Task: estimate the RPBE//rev-vdW-DF2 result for the decomposition of surface-bound C₂H₆ to surface-bound C₂H₅ and hydrogen adatom on Ru(10-11) (remark: the reactant is unbound in this method, so this means little).
Answer: activation barrier from the adsorbed reactant 0.72 eV

Task: estimate the RPBE//rev-vdW-DF2 result for CHCHCHCHCHCH* dissociation into CHCHCHCH* and C₂H₂* on Mo(110).
Answer: activation barrier from the adsorbed reactant 0.50 eV

Q: What does rev-vdW-DF2 give for the reaction RhF* → Rh* + F* on Rh(111) precovered with 6.0 N per nm² (1.01 nm² cell) (remark: this method missed its lab check on clean surfaces' barriers; the layer has a lower arrangement that the search missed)?
A: The activation barrier from the adsorbed reactant is 0.81 eV, the reverse activation barrier from the separately adsorbed products is 0.42 eV and the energy of the transition state less that on the clean surface, both relative to the gas is 0.07 eV.